AgMgGaTe3 [Cm]
functional: HSE06 + spin-orbit coupling
intrinsic thermopower at 600 K with a scattering rate proportional to the density of states: -699 μV K⁻¹
intrinsic thermopower at 900 K with a scattering rate proportional to the density of states: -442 μV K⁻¹